bare RuAl(110), surface Ru atom (bonded to 6 Al and 4 Ru, and to Cl of the adsorbate; 0.1 Å above the adsorbate-free surface's top heavy atom; one of 2 alike) beside reacted SiH2Cl2 (split into ClSi (on Ru), 2 × H (on Ru) and Cl (on Al and Ru)), coverage 1.00 per nm² | r2SCAN+rVV10 (remark: other products may be lower) | shortest bond length Ru-Al 2.52 Å | longest bond length Ru-Al 2.66 Å | shortest bond length Ru-Ru 2.95 Å | longest bond length Ru-Ru 3.03 Å | bond length Ru-Cl (to the adsorbate) 2.48 Å